Simulation summary

| crystal | symmetry | system | functional | remark | heat of formation [eV/atom] |
|---|---|---|---|---|---|
| ZnIn2SnO6 | P-6m2 | - | DFT (PBEsol) | - | -1.49 |
| In₅Al₂N₅Sb₂ | #160 | - | PET-OMat-S (machine-learned potential) | - | -0.06 |
| NbTiV₂Si₄ | #47 | - | DFT (PBEsol) | - | -0.44 |
| NaTaN2 | R-3m | - | PET-OMat-S (machine-learned potential) | - | -0.97 |
| InAlO₃ | #161 | - | r2SCAN meta-GGA | - | -2.52 |
| TlNiSb₂ | #115 | - | revPBE | - | 0.08 |
| FeReS4 | P2/m | - | LAK | doubtful: it includes the strain energy of another functional's geometry | -0.25 |
| ZrTiSn2S8 | C2/m | - | MS2 | doubtful: it includes the strain energy of another functional's geometry | -0.99 |
| Ba₂TaSnO₆ | #123 | - | rSCAN | doubtful: it includes the strain energy of another functional's geometry | -2.83 |
| SnMgS₂ | #107 | - | PBE+D3(BJ) | - | -0.92 |
| HfGeSiO6 | P2 | - | WC | doubtful: it includes the strain energy of another functional's geometry | -2.50 |
| NdGa₃ | #221 | - | DFT (PBEsol) | - | -0.55 |
| AuIn3PAs3 | Amm2 | - | vdW-DF-cx | doubtful: it includes the strain energy of another functional's geometry | 0.02 |
| CrCoSeTe | - | 2D sheet | DFT (PBE) | doubtful | -0.22 |
| TiMo | R-3m | - | r2SCAN meta-GGA | - | 0.20 |
| AgIn | #227 | - | DFT (PBEsol) | - | 0.09 |